DFT results

With transition-state theory on r²SCAN+rVV10, we obtain for the reaction N-SiH2Cl* + NH3 → N-SiH2(NH2)* + HCl (co-reactant's ligand exchange; following N-H* + SiH2Cl2 → N-SiH2Cl* + HCl; the grafted Si is bonded to one NH of the surface) on β-Si3N4(0001) surface with 6.0 NH2/nm² and 6.0 NH/nm² (surface cell area 1.50 nm²) (remark: this method missed its lab check on barriers; the products lie above the transition state) a base-10 logarithm of the per-site rate (s⁻¹, per free site) of barrier crossing from the gas at 1 Torr and 100 °C of -1.5, a base-10 logarithm of the per-site rate (s⁻¹, per free site) of barrier crossing from the gas at 1 Torr and 200 °C of -0.7, a base-10 logarithm of the per-site rate (s⁻¹, per free site) of barrier crossing from the gas at 1 Torr and 300 °C of -0.2, a base-10 logarithm of the per-site rate (s⁻¹, per free site) of barrier crossing from the gas at 1 Torr and 400 °C of 0.2, a log10 of the rate coefficient in s⁻¹ for crossing the barrier out of the adsorbed state at 100 °C of 4.8 and a log10 of the rate coefficient in s⁻¹ for crossing the barrier out of the adsorbed state at 200 °C of 6.3. Calculations on (Ca, Zr)-codoped w-AlN with Ca on 8.33% and Zr on 8.33% of cation sites ((0001)-oriented film at -1% biaxial strain, single Al40Ca4Zr4N48 special quasirandom structure) with DFT-LDA (remark: the same calculation in r2SCAN+rVV10 missed its lab check) yield a high-frequency dielectric constant perpendicular to the c axis of 5.03 and an ion-clamped dielectric constant parallel to c of 5.29. Calculations on cubic AlRu [Pm-3m] (constant hydrostatic P = 8 GPa, tension ∥ [111], other σ_ij relaxed, σ and ε referenced to the state under P alone) with r²SCAN (remark: run without spin, though a magnetic state lies lower at the highest stress; past the first instability in r2SCAN) yield a bond distance r_Ru–Al (bond with the largest elongation, ε_tensile = 15%) of 2.936 Å, a bond distance r_Ru–Al (bond with the largest elongation, ε_tensile = 17.5%) of 3.000 Å, a bond distance r_Ru–Al (bond with the largest elongation, ε_tensile = 20%) of 3.063 Å, a bond distance r_Ru–Al (bond with the largest elongation, ε_tensile = 22.5%) of 3.127 Å, a bond distance r_Ru–Al (bond with the largest elongation, ε_tensile = 25%) of 3.191 Å and a bond distance r_Ru–Al (bond with the largest elongation, ε_tensile = 27.5%) of 3.255 Å. With LAK on r²SCAN geometries, we obtain for an In atom (bonded to 5 O at 2.06 to 2.23 Å) in amorphous InGaZnO4 of low density (5.24 g/cm³) (defect-free, quenched sample 1) (remark: such values missed their lab check, which had only other elements; a learned potential made the glass) a ¹¹⁵In quadrupolar coupling constant C_Q of 199 MHz. With PBEsol on HSE06 geometries, we obtain for interstitial Sc in diamond cubic Si [Fd-3m] (charge +1, spin 1, about C3v symmetry, nucleus: Si with 4 Si at 2.35 to 2.48 Å and 1 Sc at 2.77 Å, 2.77 Å from the atom with the most spin, mean of 3 alike) (remark: the ground state is unsure) a Voronoi spin population of the atom of 0.062 electrons. Calculations on tetragonal GaZr2 [I4/mcm] (r2SCAN-relaxed structure) with r²SCAN + Boltzmann transport with a constant relaxation time (remark: this method missed its lab check on Hall coefficients for a constant mean free path) yield an ordinary Hall coefficient R_0 at 295 K in a weak field parallel to a (negative for electron-like carriers) of 1.06 ×10⁻¹⁰ m³/C, a R_H (ordinary, B → 0, B ∥ c, T = 295 K, negative if electron-like) of 4.04 ×10⁻¹⁰ m³/C and an ordinary ⟨R_H⟩ (295 K, B → 0, orientation average) of 2.05 ×10⁻¹⁰ m³/C. Calculations on the initial uptake of RuO4 after the inhibitor benzotriazole (100 Pa; a full layer wherever it stays) on uncovered TiN(100) compared with amorphous SiO2 having an OH density of 4.1 nm⁻² (10 Pa precursor partial pressure) with transition-state theory on optB88-vdW//r²SCAN+rVV10 (no better than guessing on published processes) (remark: r2SCAN+rVV10 missed its lab check on sticking probabilities; first steps on ideal surfaces, not a film's selectivity; one patch of a glass that a learned potential made; the limits are for a further step that takes 1 s or no time; the slab has a lower form; this approach missed its lab check on selectivity; uptake on SiO2 may be too low; uptake on TiN(100) is rough) yield a lower bound on log10 of the TiN(100):SiO2 uptake-rate ratio at 150 °C of 6.1, a lower bound on log10 of the TiN(100):SiO2 uptake-rate ratio at 250 °C of 0.3, a lower bound on log10 of the TiN(100):SiO2 uptake-rate ratio at 350 °C of -1.8, an upper limit of lg(R_TiN(100)/R_SiO2) at T = 150 °C of 18.1, an upper limit of lg(R_TiN(100)/R_SiO2) at T = 250 °C of 5.5 and an upper limit of lg(R_TiN(100)/R_SiO2) at T = 350 °C of 6.7. Calculations on the reaction O-[C4H12NSi]* + WF6 → O-WF5* + [C4H12NSi]F at a full inhibitor layer of bis(dimethylamino)dimethylsilane (bound by SiMe2(NMe2)2 + H* → SiC4H12N* + C2H7N; 2.1 per nm²), less one molecule per cell, on amorphous SiO2 with 4.1 OH per nm² (1.45 nm² cell) with HSE06-D3(BJ)//r²SCAN+rVV10 (remark: not checked against measurements; one patch of a glass that a learned potential made; the reference layer relaxed to a lower form; the slab has a lower form) yield a saddle-point energy relative to the isolated reactants of 1.74 eV, a transition-state energy relative to the adsorbed state of 2.27 eV, a reaction energy from the separated reactants to the adsorbed products of 0.26 eV and an overall energy change of reaction from isolated reactants to isolated products of 0.03 eV. With r²SCAN+rVV10//rev-vdW-DF2, we obtain for the CCHCHCHCO* fragmentation step giving CHCHCHC* + CO* on an Rh(111) slab (remark: not checked against measurements; the slab's lower magnetic state isn't used) an energy of reaction with all species adsorbed separately of -0.68 eV. Calculations on the reaction HfCl4 → HfCl4* (between the inhibitors) at a full inhibitor layer of trimethoxy(propyl)silane (bound by Si(nPr)(OMe)3 + H* → SiC5H13O2* + CH4O; 2.0 per nm²) on a-TiO2 with a surface OH coverage of 4.1 per nm² (10 Pa gas pressure, 1.46 nm² cell) with transition-state theory on rev-vdW-DF2//r²SCAN+rVV10 (remark: not checked against measurements; from a constrained structure, not a true saddle; one patch of a glass that a learned potential made; the product can fall back, so it assumes a further step that takes 1 s; the top may be a constrained point on the way into the layer; with estimated vibrations) yield a log10 of the site-normalised net rate (s⁻¹) at 150 °C, parallel reactions not considered of 1.2, a log10 of the site-normalised net rate (s⁻¹) at 250 °C, parallel reactions not considered of -0.3 and a log10 of the site-normalised net rate (s⁻¹) at 350 °C, parallel reactions not considered of -2.5. With DFT-LDA, we obtain for monoclinic (P21/c) ZrO2 with Y on 3.12% of cation sites and F on 1.56% of anion sites (fully relaxed, single Zr31YO63F SQS) (remark: not checked against measurements) a pseudocubic short-axis length of 5.098 Å, a pseudocubic lattice parameter b_pc, with a_pc ≤ b_pc ≤ c_pc of 5.185 Å and a largest of the three pseudocubic cell lengths of 5.251 Å. With PBEsol ΔSCF on r²SCAN+rVV10 geometries, we obtain for an Al atom (bonded to 3 Cl, and to O of the surface) of intact adsorbed AlCl3 on hydroxylated α-Al2O3(0001) slab carrying 15.3 bridging OH groups per square nanometer of surface (adsorbed at an areal density of 0.73/nm²) (remark: its lab check passed, but had no case like this) an Al 2p3/2 BE shift from the substrate signal of 2.11 eV. With r²SCAN+rVV10, we obtain for wurtzite-type GaN with lutetium substituted on 33.3% of the cation sites ((0001)-oriented film at -2% biaxial strain, single Ga32Lu16N48 special quasirandom structure) (remark: not checked against measurements) an open-circuit longitudinal sound velocity along the c axis of 5.94 km s⁻¹. With optB88-vdW//rev-vdW-DF2, we obtain for the reaction Ru(C2H5)Cp(CO)2* → Ru(C2H4)Cp(CO)2* + H* on Ru(0001) precovered with 5.0 O per nm² (1.59 nm² cell) (remark: the same calculation in rev-vdW-DF2 missed its lab check on clean surfaces' barriers) a forward activation barrier from the adsorbed reactant of 0.94 eV, a transition-state energy relative to the gas-phase reactant of -1.16 eV and a ΔE_TS relative to the clean surface (gas-phase reference for both) of 0.72 eV. With LAK on r²SCAN geometries, we obtain for a Ga atom (bonded to 4 O at 1.80 to 1.89 Å) (the higher in coupling of 2 such) in amorphous oxide with a metal composition of In:Ga:Zn = 2:3:1 (sample 1, generated by quenching, no defect introduced) (remark: such values missed their lab check; a learned potential made the glass; the sign means little, as η is near 1) a C_Q (e²qQ/h) of ⁷¹Ga of 16.3 MHz. Calculations on interstitial H in a non-crystalline In-Ga-Zn mixed oxide (In:Ga:Zn = 2:1:3 by moles of metal) (site-averaged value) with HISS (remark: a learned potential made the glass; not checked against measurements) yield a lowest single-hop barrier, charge +1, proton hopping to another O of 0.61 eV. With PBE0-D3(BJ)/SMD//B3LYP-D4, we obtain for the aqueous cleavage of the Si-N bond of Si(NH2)3-NH2 (a cluster model of silicon nitride) by water (helped by acetic acid) (microsolvated by 3 extra waters, 1 mol/L etchant, associative route) (remark: this method missed its lab check) a Gibbs free energy change from the separated reactants to the fourth intermediate (an adduct) at 25 °C of -67.4 kJ mol⁻¹, a relative Gibbs energy of intermediate 5 (adduct, 25 °C, separated reactants = 0) of -69.2 kJ mol⁻¹, a fourth transition-state free energy with respect to infinitely separated reactants (silicon–nitrogen bond cleavage, 25 °C) of -30.6 kJ mol⁻¹ and a Gibbs free energy of the product complex relative to the separated reactants at 25 °C of -103.0 kJ mol⁻¹. With optB88-vdW//rev-vdW-DF2, we obtain for the Al(CH2CHCH2)Cl2 adsorbate on the Al/Ni-terminated NiAl(110) facet (remark: the same calculation in rev-vdW-DF2 missed its lab check on binding energies) a harmonic Gibbs free energy of adsorption at 10 Pa and 200 °C of -0.50 eV, a harmonic Gibbs free energy of adsorption at 10 Pa and 300 °C of -0.21 eV and a harmonic Gibbs free energy of adsorption at 10 Pa and 400 °C of 0.08 eV. Calculations on the reaction C3H9OSi* + H* → C3H10OSi at a full inhibitor layer of (dimethylamino)trimethylsilane (bound by SiMe3(NMe2) + H* → SiC3H9* + C2H7N; 2.7 per nm²) on W native oxide, modeled as a-WO3 with 4.1 OH/nm² (1.46 nm² surface unit cell) with transition-state theory on rev-vdW-DF2//r²SCAN+rVV10 (remark: r2SCAN+rVV10 missed its lab check on layers' densities and losses; no saddle was found; one patch of a glass that a learned potential made; the loss may only thin the layer) yield a log10 of the site-normalised net rate (s⁻¹) at 150 °C, parallel reactions not considered of -8.5, a log10 of the site-normalised net rate (s⁻¹) at 250 °C, parallel reactions not considered of -3.2, a log10 of the site-normalised net rate (s⁻¹) at 350 °C, parallel reactions not considered of 0.4 and a log10 of the site-normalised net rate (s⁻¹) at 450 °C, parallel reactions not considered of 3.0. With RPBE//rev-vdW-DF2, we obtain for NH2N* → NHN* + H* on Mo(321) (remark: not checked against measurements) an energy of reaction with all species adsorbed separately of -0.42 eV. Calculations on atomic S/Ir(111), clean surface (areal density of adsorbates: 0.98 nm⁻²) with vdW-DF2 yield a shortest S-Ir bond length between adsorbate and surface of 2.36 Å. With RPBE on rescaled rev-vdW-DF2 geometries, we obtain for outward diffusion of O at the ferromagnetic Ni(111) surface (2.1 O atoms/nm², from the lowest-energy site at a depth of 2.15–4.3 Å to the lowest-energy site within 2.15 Å below the surface) a zero-point-exclusive overall barrier height of 1.11 eV. Calculations on F on O's site next to interstitial N in monoclinic HfO2 [P21/c] (in its lowest form at each charge) with HSE (remark: the pair may not be bound; not checked against measurements) yield a lowest eigenvalue of the elastic dipole tensor in charge state +2, with the Fermi level at the VBM (positive for lattice expansion) of -2.8 eV, a median eigenvalue of P_ij for q = +2 and E_F = E_v (positive = lattice expansion) of 8.4 eV and a largest principal value of the elastic dipole tensor in charge state +2 with the Fermi level at the VBM (positive for lattice expansion) of 13.1 eV. Calculations on formation of cyclo[CH2CHCHCH2CHCHCHCH]* and H* from cyclo[CH2CH2CHCHCH2CHCHCH]* on the Cu(111) facet with harmonic transition-state theory on rev-vdW-DF2 (remark: this method missed its lab check on barriers) yield a lg(k_fwd/s⁻¹) at 200 °C of 5.3, a lg(k_fwd/s⁻¹) at 300 °C of 6.6, a lg(k_fwd/s⁻¹) at 400 °C of 7.6 and a lg(k_rev/s⁻¹) at 300 °C, site-normalised, unit coverages of 8.6.